Crystal; Space group; Functional; Result
MnAu3Zn2; P4/mmm, No. 123; DFT (r2SCAN); "closest Au–Zn contact distance 2.72 Å; closest Mn–Au contact distance 2.78 Å"
Ba7PtAg4; Cm, No. 8; DFT (r2SCAN); "closest Ba–Pt contact distance 3.12 Å; closest Ba–Ag contact distance 3.30 Å"
Co5RhAl6; Cmmm; DFT (r2SCAN); "closest Co–Al contact distance 2.45 Å; closest Rh–Al contact distance 2.51 Å"
Cd(OH)Br; P63mc, No. 186; r2SCAN+rVV10; "closest O–H contact distance 0.97 Å; closest Cd–O contact distance 2.29 Å; closest H–Br contact distance 2.75 Å"